DFT results

At the r2SCAN meta-GGA level, an O atom (neighbours Ga at 1.82 Å (which has 4 O), Zn at 1.94 Å (4 O), In at 2.04 Å (4 O)) in amorphous InGaZnO4 of low density (4.75 g/cm³) (defect-free, quenched sample 2) (remark: not checked against measurements; a learned potential made the glass) shows an initial-state O 1s core-level binding energy shift relative to the O average in the defect-free film of -0.23 eV.
At the PBEsol ΔSCF on r²SCAN+rVV10 geometries level, an O atom (bonded to H and C, and to Hf of the surface; donating an H bond to O) of intact adsorbed acetylacetone (enol) on clean (-111)-oriented monoclinic HfO2 surface (surface coverage 0.76 nm⁻²) (remark: not checked against measurements; at best metastable, as a reacted form is lower) shows a core-level O 1s binding-energy shift (relative to O bonded to H and C in gaseous Hacac) of -0.68 eV.
At the scalar-relativistic MP2 level, a system of two uncharged K atoms in free space (zero of energy at infinitely separated atoms, lowest electronic state obtained) (remark: not checked against measurements) shows a two-body interaction energy at 3 Å separation of -0.021 eV and a two-body interaction energy at 3.25 Å separation of -0.224 eV.
At the transition-state theory on optB88-vdW//r²SCAN+rVV10 level, the reaction O-[C3H9Si]* + SiH2(NEt2)2 → O-SiH2(NEt2)* + [C3H9Si]NEt2 (SiH2(NEt2)2 = bis(diethylamino)silane) at a full inhibitor layer of (dimethylamino)trimethylsilane (bound by SiMe3(NMe2) + H* → SiC3H9* + C2H7N; 0.7 per nm²) on methylated amorphous SiO2 with 2.8 Si-CH3/nm² and 1.4 OH/nm² (model of SiOCH) (lateral cell area 1.45 nm², under 10 Pa of gas) (remark: not checked against measurements; an unconfirmed saddle; one patch of a glass that a learned potential made; the slab may have a lower form; with estimated vibrations) shows a log10 of the forward rate constant from the adsorbed state (s⁻¹) at 250 °C of -7.2.